Calculated properties

rock salt titanium mononitride in Fm-3m, diffusion of the Ni_Ti-V_Ti complex, path: the lowest for long-range travel by PBEsol (remark: not checked against measurements) -> migration barrier 2.66 eV, migration volume (positive if pressure raises the barrier) 5.1 Å³, slope of the migration barrier with tensile biaxial strain in the (001) plane (minimum over orientations) -218 meV/%, slope of the migration barrier with tensile biaxial strain in the (001) plane (maximum over orientations) -106 meV/%, slope of the migration barrier with tensile strain under uniaxial stress along [100] (minimum over orientations) -103 meV/%, slope of the migration barrier with tensile strain under uniaxial stress along [100] (maximum over orientations) -10 meV/%
amorphous 1:1:2 indium-gallium-zinc oxide, Zn atom (bonded to 4 O; 2.96 Å from the defect) at an O vacancy with one H 4.3 Å away (charge -1; as H on metal; the missing O was bonded to 2 In and 2 Zn; the metals nearest to the vacant site are In at 1.7 Å, Zn at 1.9 Å, Zn at 2.0 Å, Zn at 2.6 Å and Zn at 3.3 Å) by r2SCAN (remark: such values missed their lab check; a learned potential made the glass; it may ionize in a larger cell; metals trap two of the electrons, and in HSE06 such forms are almost never as stable as charge +1; includes a lasting rearrangement of the glass) -> quadrupole coupling C_Q of ⁶⁷Zn 19.7 MHz, field-gradient asymmetry η 0.72
Si3H8(a) → SiH3SiHSiH3(a) + H(a) on Si-terminated Mo3Si(110) predosed to a coverage of 8.9 Cl atoms/nm², 1.35 nm² cell by harmonic transition-state theory on RPBE//rev-vdW-DF2 (remark: the saddle has no imaginary mode on a rigid slab; the layer rearranges into a higher form than its reference, and a lower one may exist; the barrier may be too low, as DFT didn't follow the whole path; the saddle is mainly another motion than the bond's breaking) -> log10 of the reaction probability per collision from the gas (300 °C, if the layer doesn't block it) -41.3
silanol-terminated SiO2 (α-cristobalite, (101) face) with 4.9 single ≡Si–OH sites per nm², C atom (in C10H10O3Y; bonded to H, 2 C and Y; C-C 1.41 to 1.42 Å, C-Y 2.61 Å; one of 7 alike) of the adsorbed product of the step O-Y(C5H5)2* + O3 → O-Y(C5H5)(C5H5O3)* (earlier: YCp3 binds at O-H and loses Cp as CpH), coverage 0.61 per nm² by PBEsol ΔSCF on r²SCAN+rVV10 geometries (remark: its lab check passed, but had no case like this; the product may have lower forms) -> core-level C 1s binding energy (from the vacuum level of the adsorbate-free surface, calibrated to one measured line) 289.59 eV
diamond cubic elemental silicon, antimony–tellurium complex (SbSi–TeSi), net spin 0 μB at charge +1 and 1 μB at charge 0 by DD-r²SCAN (remark: it has rearranged away from the named sites; depends on the cell's size; from an extrapolated curve; such barriers missed their lab check, and real ones can be far lower) -> classical capture barrier from the configuration-coordinate curves (electron capture at charge +1) 0.12 eV
rutile titania, chromium substituting for titanium (CrTi), charge +1, spin 1/2, about C1 symmetry, nucleus: O with 1 Cr at 1.90 Å and 2 Ti at 1.92 to 2.07 Å, 1.9 Å from the atom with the most spin by r²SCAN on HSE06 geometries -> quadrupole coupling eQVzz/h of ¹⁷O -2.95 MHz, net spin on the atom (in its Voronoi cell) 0.002 electrons
an extra Ni atom in amorphous sp²-bonded BN, charge +1, Fermi level at mid-gap, mean over cells' lowest sites by HSE06 on r²SCAN geometries (remark: not checked against measurements; the glass is a bond-switching model; the glass settled further in some cells) -> solution energy (against a free Ni atom) -2.94 eV
Nb-substituted Ru(10-10) (one host atom replaced in the top layer) by RPBE on rescaled rev-vdW-DF2 geometries (remark: the same calculation in rev-vdW-DF2 missed its lab check on pure metals) -> substitution energy (Nb taken from solid Nb, Ru returned to solid Ru) -0.99 eV, segregation energy (from the like site 4.6 Å deep, negative if this site is favored) -0.40 eV
reaction Mo(CH2CHCH2)Cp(CO)2* → MoCp(CO)2* + CH2CHCH2* on Mo(110) precovered with 9.1 CO per nm², 1.75 nm² cell by RPBE//rev-vdW-DF2 (remark: the barrier may be far too high, as the path may not begin at the reactant's lowest pose; the clean surface's value is doubtful) -> energy of the transition state less that on the clean surface, both relative to the gas 4.51 eV
antipolar orthorhombic Pbca HfO2 with a gadolinium cation fraction of 6.25% and a compensating oxygen-vacancy concentration of 1.56% of O sites, clamped to the polar phase's (111) plane at -1% biaxial strain, in its own lowest orientation, one quasi-random Hf30Gd2O63 cell by r2SCAN (remark: not checked against measurements) -> shortest edge of the pseudocubic cell 5.035 Å, middle edge of the pseudocubic cell 5.073 Å, longest edge of the pseudocubic cell 5.223 Å
w-aluminium nitride, magnesium–titanium complex (MgAl–TiAl), charge +1, spin 1/2, about Cs symmetry, nucleus: N with 3 Al at 1.91 Å and 1 Mg at 2.21 Å, with the most spin by PBEsol on HSE06 geometries -> isotropic ¹⁴N hyperfine coupling a 8.51 MHz, axial ¹⁴N hyperfine coupling b (A∥ = a + 2b) 18.0 MHz, quadrupole coupling eQVzz/h of ¹⁴N 2.87 MHz, net spin on the atom (in its Voronoi cell) 0.387 electrons
4H-carborundum in P63mc, sulfur–carbon complex (S_C–C_i), on the quasi-cubic site of C, net spin 1 μB at charge +3 and 0 μB at charge +2, in a metastable form at charge +2 by HSE06 (remark: the pair isn't bound at some charges; such barriers missed their lab check, and real ones can be far lower) -> classical capture barrier from the configuration-coordinate curves (hole capture at charge +2) 0.01 eV, Marcus capture barrier (hole capture at charge +2) 0.00 eV
a-Si3N4 slab carrying 4.3 F and 4.3 NH per nm² of surface, etch step (*N)3SiF + CF4(g) → (*N)2SiF2 + *N(CF3) (CF4 breaking the Si-N back bond), at the Si that starts bonded to F at 1.58, N at 1.73, N at 1.77 and N at 1.80 Å, whose 1.73 Å bond breaks, 1.16 nm² cell by rev-vdW-DF2//r²SCAN+rVV10 (remark: r2SCAN+rVV10 missed its lab check on barriers; a lower path may exist; a structure isn't fully relaxed; its edge-sharing tetrahedra may be unusually reactive; one patch of a glass that a learned potential made; one site of one small amorphous model; the surface is metastable, as it has a lower form) -> activation barrier (from the adsorbed state) 3.44 eV, transition-state energy (relative to the separated reactants) 3.19 eV, reverse barrier 2.53 eV, overall barrier (largest rise from any state to a later one) 3.44 eV
Ir(111) surface step HCOOH(a) → COOH(a) + H(a) (1.9 MeCp/nm² preadsorbed), 1.61 nm² cell by harmonic transition-state theory on optB88-vdW//rev-vdW-DF2 (remark: the same calculation in rev-vdW-DF2 missed its lab check on clean surfaces' barriers; any barrier to entering the layer is left out) -> log10 of the reaction probability per collision from the gas (300 °C, if the layer doesn't block it) -2.5
gold in Fm-3m, unsupported (111) film with a thickness of 0.71 nm, made, 3 atomic layers, with 6.8 F atoms/nm² adsorbed in an ordered layer on the top face, 300 K, current along [1-21] by RPBE on rescaled r²SCAN geometries (remark: not checked against measurements) -> ballistic conductance per width 6.57 G₀/nm, ballistic conductance per cross-sectional area 0.700 ×10¹⁵ S/m², ratio to the bulk's ballistic conductance per area 0.837, ratio to the bulk's conductivity (at the same constant relaxation time) 0.700, ratio to the clean film's ballistic conductance (along the same crystal direction) 0.806
added helium atom in amorphous Ta4N5, mean over cells, most stable site half filled in equilibrium with ideal He gas by PBEsol on rescaled r²SCAN geometries (remark: not checked against measurements; a cell of the glass isn't fully settled; a learned potential made the glass) -> log10 of the gas pressure in bar (25 °C) 18.1, log10 of the gas pressure in bar (100 °C) 15.6, log10 of the gas pressure in bar (400 °C) 11.3
aqueous H2O2 + HCl oxidation of the Ge–H bond of GeH3-H, 3 further explicit waters, etchant at 1 mol/L, its parts already together, one-step oxidation by ωB97M-V/SMD//B3LYP-D4 (remark: this method missed its lab check; the change with temperature is unreliable; B3LYP-D4 and ωB97M-V disagree, so the saddle may be misplaced; probably too high, as this functional overestimates saddles with a long O-O bond; ωB97M-V's barriers for Ge and SiGe are far above those from measured etch rates) -> Gibbs energy barrier at 80 °C (largest rise from the reactants or any minimum reached first) 140.0 kJ/mol, log10 of the Eyring rate per bond in s⁻¹ (80 °C, 1 mol/L of preassociated etchant) -7.8
hafnium dioxide, Hf PKA, monoclinic baddeleyite structure, axes a < b < c, β = 99°, bonded to 7 O, 192-atom cell at 0 K, kicked along [-1 -0.09 0.02], 47° from pointing at a bonded neighbour, on a line that passes 0.8 Å from the O atom 3.5 Å ahead, one trajectory after a recoil of 51.4 eV by r²SCAN molecular dynamics -> kinetic energy of the struck atom (at 92.08 fs) 0.85 eV, kinetic energy of the struck atom (at 137.9 fs) 0.45 eV, kinetic energy of the struck atom (at 207.88 fs) 1.87 eV, kinetic energy of the struck atom (at 308.63 fs) 0.88 eV, kinetic energy of the struck atom (at 462.38 fs) 0.16 eV, kinetic energy of the struck atom (at 694.87 fs) 0.02 eV
(110) face of bare tantalum, ordered monolayer of the carboxylic acid C5H10O2 (R-COOH → RCOO* + ½ H2, R = butyl), 5.21 molecules per nm², 2 per cell by rev-vdW-DF2 (remark: a carboxylate has bent over, and binds through its carbon too) -> mean number of bonds to the surface 8 per molecule
gas-phase dissociative ionization e⁻ + Ni(vtms)(CO)3 → Ni(CO)3 + SiMe3(vinyl)⁺ + 2 e⁻, vtms: vinyltrimethylsilane by B2GP-PLYP-D3(BJ)//ωB97X-D3(BJ) (remark: not checked against measurements; the double hybrid and the other functionals disagree) -> thermochemical threshold energy at 0 K 10.44 eV
amorphous phase of LaAlO3, reaction Al-O + H2 → Al-H + H-O of one molecule with one Al-O bond, at one 1.71 Å bond picked for a low product, with the attacked Al bonded to 4 O, and the leaving O to 1 Al and 2 La at angles of 128° and 130° to the bond by PBE0-D3(BJ) on r²SCAN+rVV10 geometries (remark: the same calculation in r2SCAN+rVV10 missed its lab check on reaction energies; a learned potential made the glass; other bonds change too; the search is unsure in glasses with a metal; the molecule splits at another bond first; the attacked bond doesn't fully break) -> reaction energy (from the free gas and the empty glass, negative if favourable) -0.22 eV
tantalum-doped β-Ga2O3 (C2/m) at a doping level of 9.5×10²⁰ cm⁻³ (2.5% of the gallium sites), periodic array of neutral dopants, site beside 6 O, at the undoped r2SCAN lattice, site symmetry m, no spin-orbit coupling by LAK on r²SCAN geometries (remark: not checked against measurements) -> Fermi level above the conduction band edge (undoped host with as many electrons in jellium) 1.026 eV
substitutionally In-doped Zn2SnO4 (P4122) (12.5% of Zn sites, 3.1×10²¹ cm⁻³), periodic array of neutral dopants, site beside 4 O, at the undoped r2SCAN lattice, site symmetry 2, no spin-orbit coupling by TASK on r²SCAN geometries (remark: the same calculation in HSE06 missed its lab check; another form is close in energy, and other methods may prefer it; the Fermi level is uncertain) -> Fermi level above the valence band edge 4.322 eV, rise of the absorption edge 1.428 eV
tetragonal SrTiO3 in I4/mcm, Cr on Ti's site, charge +1, spin 1/2, about C1 symmetry, nucleus: O with 1 Ti at 1.83 Å, 1 Cr at 2.11 Å and 4 Sr at 2.70 to 2.77 Å, 2.11 Å from the atom with the most spin by r²SCAN on HSE06 geometries (remark: some of the distortion may be the host's own; in a test radical the isotropic part was over 25% off the all-electron value) -> isotropic ¹⁷O hyperfine coupling a -2.88 MHz, axial ¹⁷O hyperfine coupling b (A∥ = a + 2b) -1.58 MHz
reaction Ti(N(CH3)2)3(Cp)* → Ti(CH3NCH2)(N(CH3)2)2(Cp)* + H* on Si-terminated C54-TiSi2(111) precovered with 8.8 Cl per nm², 1.82 nm² cell by harmonic transition-state theory on optB88-vdW//rev-vdW-DF2 (remark: the same calculation in rev-vdW-DF2 missed its lab check on clean surfaces' barriers; the surface itself rearranges; counts from the reactant's rearranged layer; may include a further rebuilding of the surface; any barrier to entering the layer is left out; only an estimate, as no saddle converged; may be too fast, as any rise to the separated fragments isn't counted) -> log10 of the reaction probability per collision from the gas (300 °C, if the layer doesn't block it) -1.0
ordered Hf0.5Zr0.5O2 in Pc, tungsten–vacancy complex (WHf–VO), polar orthorhombic phase, Hf and Zr in alternate (001) planes, charge -1, spin 1/2, on the O site with 1 Hf and 2 Zr at a mean 2.11 Å, about C1 symmetry, nucleus: Zr with 6 O at 2.02 to 2.27 Å, 3.1 Å from the atom with the most spin by HSE06 (remark: hardly checked against measurements for such a metal; this charge is never the stable one; the ground state is unsure; the isotropic part lacks core polarization) -> axial ⁹¹Zr hyperfine coupling b (A∥ = a + 2b) -1.78 MHz
Ti(CH3)Cl adsorbed on the Si/Ti termination of Ti5Si3(0001) by rev-vdW-DF2 (remark: the program warned about an electronic state) -> shortest bond from adsorbate Ti to surface Si 2.57 Å, shortest bond from adsorbate Ti to surface Ti 2.61 Å, shortest bond from adsorbate C to surface Ti 2.37 Å, shortest bond from adsorbate Cl to surface Ti 2.50 Å, Ti-C bond length within the adsorbate 2.18 Å, longest C-H bond length within the adsorbate 1.12 Å
OH-terminated α-Al2O3(0001) with 15.3 bridging OH nm⁻², band of the O-H stretch of hydrogen-bonded OH bonded to two Al (2 modes per cell) at the reacting site before the step O-H* + HfBr4 → O-HfBr3* + HBr, 1.4 nm² cell by PBEsol -> mean length of the stretching bonds 0.989 Å
monoclinic gallia, lithium–vacancy complex (LiGa–VO), charge +2, spin 1, on the Ga site with 4 O at a mean 1.84 Å and the O site with 3 Ga at a mean 1.91 Å, about Cs symmetry, nucleus: Ga with 6 O at 1.92 to 2.06 Å, 2.02 Å from the atom with the most spin, mean of 2 alike by r²SCAN on HSE06 geometries (remark: the isotropic part lacks core polarization; in a test radical the isotropic part was over 25% off the all-electron value) -> isotropic ⁶⁹Ga hyperfine coupling a -27.9 MHz, axial ⁶⁹Ga hyperfine coupling b (A∥ = a + 2b) -0.30 MHz
reaction of OH⁻ with SiF3-CH2F in water that breaks the Si-C bond (cluster model of an as-made or post-plasma low-k film), 3 further explicit waters, etchant at 1 mol/L, associative path by ωB97M-V/SMD//B3LYP-D4 (remark: this method missed its lab check) -> Gibbs energy barrier at 25 °C (largest rise from the reactants or any minimum reached first) 136.4 kJ/mol, log10 of the Eyring rate per bond in s⁻¹ (25 °C, 1 mol/L of etchant) -11.1, log10 of the second-order Eyring rate constant per bond in L mol⁻¹ s⁻¹ (25 °C, dilute limit) 3.6
amorphous In-Ga oxide (In:Ga = 1:5), O atom (bonded to 1 In and 2 Ga; 3.73 Å from the defect) at interstitial H (charge +1; as a hydroxyl; nearest metals Ga at 2.4 Å, Ga at 2.6 Å, Ga at 2.9 Å, Ga at 2.9 Å and In at 3.1 Å) by HSE06 on r²SCAN geometries (remark: such values missed their lab check; a learned potential made the glass; includes a lasting rearrangement of the glass) -> quadrupole coupling C_Q of ¹⁷O -4.47 MHz
amorphous GaZnO_x (Ga/Zn = 1/1), O atom (neighbours Zn at 1.82 Å (which has 3 O), Zn at 1.86 Å (4 O), Zn at 1.97 Å (4 O); 3.28 Å from the defect) at an O vacancy (charge 0; the missing O was bonded to 2 Ga and 2 Zn; nearest metals Ga at 1.4 Å, Ga at 1.6 Å, Zn at 2.3 Å, Zn at 2.8 Å and Zn at 2.9 Å) by LAK with a full core hole on r²SCAN geometries (remark: such values missed their lab check; a learned potential made the glass) -> shift of the onset of the O K-edge absorption (relative to the same atom without the defect) -0.52 eV, shift of the centroid of the O K-edge absorption (relative to the same atom without the defect) 0.14 eV